DFT results

1. α-cristobalite SiO2(101) with 4.9 NH2 per nm², reaction N-H* + RuO4 → N-RuO3(OH)*, 1.63 nm² cell, gas at 10 Pa: transition-state theory on optB88-vdW//r²SCAN+rVV10 (remark: r2SCAN+rVV10 missed its lab check on sticking probabilities; the product can fall back, so it assumes a further step that takes 1 s; the slab has a lower form; the surface is metastable, as it has a lower form) log10 of the net rate per site in s⁻¹, ignoring competing reactions (150 °C) -17.5, log10 of the net rate per site in s⁻¹, ignoring competing reactions (250 °C) -16.7, log10 of the net rate per site in s⁻¹, ignoring competing reactions (350 °C) -16.1, log10 of the net rate per site in s⁻¹, ignoring competing reactions (450 °C) -15.6
2. GaP (gallium(III) phosphide), H interstitial, net charge +1 e: DFT-HSE06 (remark: rough, as an atom is too loosely held to be harmonic) on-site force constant of H (softest direction) 0.5 eV/Å², on-site force constant of H (intermediate direction) 0.5 eV/Å², on-site force constant of H (stiffest direction) 21.4 eV/Å²
3. SiF(CH$_{3}$)$_{3}$ on the (111) surface of platinum: rev-vdW-DF2 (remark: this method missed its lab check) adsorption energy (negative if bound) -0.47 eV, formation energy (against CH4(g), SiH4(g), HF(g) and H2(g)) -1.18 eV
4. the gas-phase dissociation tfac → CH3C(O)CHCCF3 + O, parent molecule: the neutral radical of the trifluoroacetylacetonato ligand: ωB97M-V//ωB97X-D3(BJ) (remark: not checked against measurements) bond dissociation energy at 0 K 5.52 eV
5. the gas-phase dissociative electron attachment e⁻ + RhOCl2 → RhCl2⁻ + O: r²SCAN-D4//ωB97X-D3(BJ) (remark: not checked against measurements) thermochemical threshold energy at 0 K 0.87 eV
6. zinc-blende GeSi, Rh atom occupying a Si lattice site: G₀W₀@r²SCAN + r²SCAN relaxation energies (remark: less sure for a partly filled d or f shell; not converged with the cell's size; not checked against measurements) transition level above valence band (+1/0) 0.46 eV, transition level above valence band (0/-1) 0.97 eV
7. the aqueous oxidation of the Al-Sb bond of Al(OH)2(H2O)-SbH2 (a cluster model of AlSb) by H2O2, 3 further explicit waters, etchant at 1 mol/L, an alternative to the lowest path found, multistep oxidation: PBE0-D3(BJ)/SMD//B3LYP-D4 (remark: this method missed its lab check; the metal has fewer neighbors than in many solids, so may react far more easily than its film; the metal may hold too few waters; ωB97M-V's barriers on metals are below measured ones) Gibbs energy barrier at 25 °C (largest rise from the reactants or any minimum reached first) 54.0 kJ/mol
8. loss of one H atom from adsorbed CH$_{2}$NH$_{2}$ to the Rh(111) surface, leaving CHNH$_{2}$* and H*: optB88-vdW//rev-vdW-DF2 (remark: not checked against measurements) reaction energy (each species adsorbed separately) 0.01 eV
9. Nb(CH$_{3}$)$_{3}$Cl$_{2}$* → Nb(CH$_{3}$)$_{3}$Cl* + Cl* on the Si-terminated NbSi$_{2}$(10$\bar{1}$2) surface: r²SCAN+rVV10//rev-vdW-DF2 (remark: the same calculation in rev-vdW-DF2 missed its lab check; the barrier may be too low, as DFT didn't follow the whole path) activation barrier from the adsorbed reactant 0.27 eV, energy of the transition state relative to the gas-phase reactant -1.41 eV
10. Ag_5/Si(100)-p(2×2), clean, asymmetric dimers, lowest-energy geometry found, no chemical reaction with the support: rev-vdW-DF2 (remark: the same calculation in r2SCAN+rVV10 missed its lab check) energy per atom relative to the bulk metal 0.16 eV, binding energy per atom against free atoms (positive if bound) 2.61 eV, energy to split into adsorbed clusters of 3 and 2 atoms 0.67 eV
11. MgO (magnesia), defect pair of a F atom occupying an O lattice site and a Mg monovacancy, charge -1, atom: F with 5 Mg at 2.06 to 2.18 Å, part of the defect: PBEsol ΔSCF on r²SCAN geometries (remark: such values missed their lab check, which had only other elements) core-level F 1s binding-energy shift (relative to F on O's site at charge +1) -1.21 eV
12. ZnO (zinc(II) oxide), defect pair of a Cu atom occupying a Zn lattice site and an O monovacancy, charge +2, spin 1/2, about Cs symmetry, nucleus: O with 1 Cu at 1.85 Å and 3 Zn at 1.97 to 2.02 Å, 1.85 Å from the atom with the most spin, mean of 2 alike: r²SCAN on HSE06 geometries (remark: in a test radical the isotropic part was over 25% off the all-electron value) isotropic ¹⁷O hyperfine coupling a -18.4 MHz, axial ¹⁷O hyperfine coupling b (A∥ = a + 2b) -15.6 MHz
13. Cu solute at the Σ7(0001) twist GB in hcp Ru, GB solute coverage = 0.75 atoms nm⁻²: DFT-r2SCAN (remark: this method missed its lab check) segregation energy from its most stable site in bulk Ru (negative if bound) (most stable site) -0.58 eV
14. gas-phase ion-pair formation e⁻ + GaCl2(OiPr) → GaCl2⁻ + OiPr⁺ (rearranged) + e⁻: r²SCAN-D4//ωB97X-D3(BJ) (remark: not checked against measurements) thermochemical threshold energy at 0 K 6.26 eV
15. rutile stannic oxide [P4$_{2}$/mnm, tetragonal], Si atom occupying a Sn lattice site, most favourable atomic arrangement for each defect charge: HSEsol (remark: not checked against measurements) relaxation volume (charge +1, Fermi level at the valence band top) -11.8 Å³, relaxation volume (charge +1, Fermi level at the conduction band bottom) -3.2 Å³
16. monoclinic InGaZnO$_{4}$ (IGZO) [P2/m, monoclinic], defect pair of an Al atom occupying a Ga lattice site and a N atom occupying an O lattice site, cations ordered, energetically most favourable configuration at each charge: DFT-HSE06 (remark: the pair may not be bound; its two charges lie on unlike sites or axes; not checked against measurements) transition level above valence band (+2/0) 1.14 eV, pressure coefficient of the transition level's height above the valence band (+2/0) -37 meV/GPa, pressure coefficient of the transition level's depth below the conduction band (+2/0) 60 meV/GPa
17. CH$_{3}$CH$_{2}$CH_ad → CH$_{3}$CH$_{2}$C_ad + H_ad on δ-Ni$_{2}$Si (100) (Ni-terminated, axes b < a < c): rev-vdW-DF2 C-H distance in the transition state (breaking bond) 1.73 Å, magnitude of the transition state's imaginary frequency (rigid slab) 568 cm-1, net Bader charge on the adsorbate in the transition state -0.82 e, zero-point correction to the forward barrier -0.16 eV
18. gaseous TaCl4(dmae), name: tetrachloro(2-dimethylaminoethoxo)tantalum: binary-encounter-Bethe (BEB) theory on Hartree-Fock orbitals with an ωB97M-V threshold (remark: not checked against measurements; Hartree-Fock's electronic state may differ from DFT's) total electron-impact ionization cross section at 100 eV 27.9 Å², total electron-impact ionization cross section at 200 eV 22.3 Å², total electron-impact ionization cross section at 500 eV 13.1 Å², total electron-impact ionization cross section at 1000 eV 7.98 Å²
19. P replacing Si at the (112)[1$\bar{1}$0] STGB in C11b MoSi$_{2}$, 1 solute atom per 0.82 nm²: DFT-PBEsol (remark: not checked against measurements) Rice-Wang change in the work of separation per solute atom (negative if embrittling) (solute at its most stable site on either fracture surface) -0.45 eV
20. a-InGaZnO (In:Ga:Zn = 2:1:2), Ga atom (with a share of the trapped electrons; neighbours O at 1.88, 1.90 and 1.92 Å; nearest metal In at 2.59 Å; 2.57 Å from the defect) at an O vacancy holding one H (charge -1; as H on metal; the missing O was bonded to 2 Ga and 1 Zn; nearest metals Zn at 1.7 Å, Ga at 1.8 Å, Ga at 2.6 Å, Zn at 2.9 Å and In at 3.2 Å): HSE06 ΔSCF on r²SCAN geometries (remark: not checked against measurements; a learned potential made the glass; it may ionize in a larger cell; metals trap two of the electrons, and in HSE06 such forms are almost never as stable as charge +1; includes a lasting rearrangement of the glass; without the cell's charged background, about 0.2 eV higher per unit of positive charge) core-level Ga 2p binding-energy shift (relative to its element's mean in the defect-free film) -0.44 eV
21. bond-cleaving attack of HF, accompanied by H$_{3}$PO$_{4}$, on the Si–N bond of the Si3N4 cluster model Si(NHSiH$_{3}$)$_{2}$(OH)-NHSiH$_{3}$ in water, 3 extra explicit H2O, [preassociated etchant] = 1 M, associative mechanism: PBE0-D3(BJ)/SMD//B3LYP-D4 (remark: this method missed its lab check) Gibbs energy of the reactant complex relative to the separated reactants (25 °C) 18.6 kJ/mol, Gibbs energy of the first transition state relative to the separated reactants (Si-O forms, 25 °C) 50.4 kJ/mol, Gibbs energy of the first intermediate relative to the separated reactants (adduct, 25 °C) 17.5 kJ/mol, Gibbs energy of the second transition state relative to the separated reactants (H transfer, 25 °C) 23.2 kJ/mol, Gibbs energy of the second intermediate relative to the separated reactants (adduct, 25 °C) 15.3 kJ/mol, Gibbs energy of the third transition state relative to the separated reactants (Si-F forms and 2 H transfers, 25 °C) 35.9 kJ/mol
22. aqueous Si–N cleavage of the Si(NHSiH$_{3}$)$_{2}$(OH)-NHSiH$_{3}$ cluster model of SiN_x with water as the reactant and NH$_{3}$ as the promoter, plus 3 explicit H2O, etchant conc. 1 M, proceeding associatively: ωB97M-V/C-PCM//B3LYP-D4 (remark: this method missed its lab check; the change with temperature is unreliable; ωB97M-V's Si-N barriers are far below those from measured etch rates) log10 of the Eyring rate per bond in s⁻¹ (80 °C, 1 mol/L of etchant) -0.9
23. bond-breaking step MoO$_{2}$Cl$_{2}$* → MoOCl$_{2}$* + oxygen adatom on molybdenum (110) with a preadsorbed CH$_{3}$ density of 7.1 nm⁻², surface cell area 1.12 nm²: harmonic transition-state theory on optB88-vdW//rev-vdW-DF2 (remark: the same calculation in rev-vdW-DF2 missed its lab check on clean surfaces' barriers; the saddle has no imaginary mode on a rigid slab; may be too fast, as any rise to the separated fragments isn't counted) log10 of the forward rate constant in s⁻¹ (200 °C) 10.9, log10 of the forward rate constant in s⁻¹ (300 °C) 11.2, log10 of the forward rate constant in s⁻¹ (400 °C) 11.5, log10 of the reaction probability per collision from the gas (300 °C, if the layer doesn't block it) 0.0
24. Hf_W + H adatom pair in a suspended 2H-WS$_{2}$ monolayer: dielectric-dependent range-separated hybrid r²SCAN (remark: the same atoms are lower as another defect; such values missed their lab check) transition level above valence band (0/-1) 1.16 eV, transition level below conduction band (0/-1) 1.77 eV, transition level relative to the vacuum level (0/-1) -5.27 eV
25. Ge dangling bond backed by two Si and one Ge near the interface of SiO$_{2}$ on relaxed Si$_{0.75}$Ge$_{0.25}$(001), 0.9 Å into the Si0.75Ge0.25 from interface 1, Fermi level at the VBM of Si0.75Ge0.25, against H2 molecules: DFT-r2SCAN (remark: one site in one model; a lower electronic state wasn't relaxed; not checked against measurements) formation energy from the H-passivated site (charge +1) 1.33 eV
26. EtOH adsorbed on bare AlN(10-10), coverage 1.08 per nm², reacted: split into C2H5O (on Al) and H (on N), 1 O-H bond opened: ωB97M-V//r²SCAN+rVV10 (remark: not checked against measurements; other products may be lower) reactive adsorption energy from the gas (negative if exothermic) -3.31 eV
27. ligand exchange between [Ge(OH)$_{5}$]⁻ and H$_{4}$SiO$_{4}$ yielding [Ge(H$_{3}$SiO$_{4}$)(OH)$_{4}$]⁻ and H$_{2}$O in aqueous solution, ligand, in any protonation state: silicate: ωB97M-V/C-PCM//B3LYP-D4 with no outer waters (remark: not checked against measurements, and ωB97M-V/SMD's mean absolute error on binding constants is 8.1 log units) log10 of the equilibrium constant at 25 °C 4.6
28. Be–Xe pair (neutral atoms, isolated), b = 0 trajectory on the lowest electronic state found, as a function of relative translational energy: scalar-relativistic LDA (remark: not checked against measurements) distance of closest approach (at 1 eV) 2.251 Å, distance of closest approach (at 3 eV) 1.871 Å, distance of closest approach (at 10 eV) 1.498 Å, distance of closest approach (at 30 eV) 1.189 Å, distance of closest approach (at 100 eV) 0.852 Å, distance of closest approach (at 300 eV) 0.602 Å
29. amorphous Al2O3 with 7.2 OH per nm², reaction [C2H2N3]H* + MoCl5 → [C2H2N3]MoCl4* + HCl at a full inhibitor layer of 1,2,4-triazole (bound by triazole + OH* → C2H2N3* + H2O; 2.7 per nm²), 1.11 nm² cell, gas at 10 Pa: transition-state theory on rev-vdW-DF2//r²SCAN+rVV10 (remark: not checked against measurements; one patch of a glass that a learned potential made; the slab has a lower form; with estimated vibrations) log10 of the rate constant of the reaction from the adsorbed state in s⁻¹ (400 °C) -7.7
30. cubic Mo$_{3}$Al [Pm$\bar{3}$n, cubic], F interstitial, energetically most favorable site, F supplied by HF precursor, H$_{2}$ given off: PBEsol on rescaled r²SCAN geometries (remark: not checked against measurements) solution energy (without zero-point energy) 4.13 eV, solution energy (with zero-point energy from r2SCAN) 4.10 eV
31. Si2N2O [Cmc21], Cu migration by the interstitial mechanism, path: the lowest for long-range travel along one line, charge +1: DFT-r2SCAN (remark: not checked against measurements) migration barrier 0.25 eV, migration volume (positive if pressure raises the barrier) 6.7 Å³, slope of the migration barrier with tensile biaxial strain in the (001) plane -104 meV/%, slope of the migration barrier with tensile strain under uniaxial stress along [100] -10 meV/%
32. Ta(NH2)Cp adsorbed on N-terminated ε-TaN(10-11): r²SCAN+rVV10//rev-vdW-DF2 (remark: the same calculation in rev-vdW-DF2 missed its lab check) formation energy (against Ta(s), CH4(g), NH3(g) and H2(g)) 2.84 eV